{"compound": "CsKSBr3I3", "space_group": "R3m, #160", "method": "PBE+D3(BJ)", "remark": "doubtful: it includes the strain energy of another functional's geometry", "E_mix (ref. K2SBr3I3 and Cs2SBr3I3, both R3m) [meV atom⁻¹]": 3.684}